First-principles data

At the r²SCAN level, a freestanding 0.99-nm-thick (010)-oriented thin film of Si2 Zr1 (Cmcm) (slab of 6 atomic layers cleaved to leave Si 2.14 Å above the underlying Zr plane on each face) (remark: not checked against measurements) shows an excess energy with respect to bulk at 0 K with diamond-cubic silicon as the reference for surplus atoms of 0.457 eV per atom and an excess energy normalized by nominal surface area (T = 0 K, extra atoms referred to diamond-phase Si) of 2.17 J/m^2.
According to RPBE on rescaled r²SCAN geometries, a free-standing 0.63 nm diameter [0001] nanowire of Al3Ir (P63/mmc) (16 atoms per repeat, as Al12Ir4) (remark: not checked against measurements; partly reconstructed from the ideal cut) has an E − E_bulk per atom at 0 K of 0.884 eV per atom and an energy relative to bulk, normalised to the nominal surface area (T = 0 K) of 1.44 J/m^2.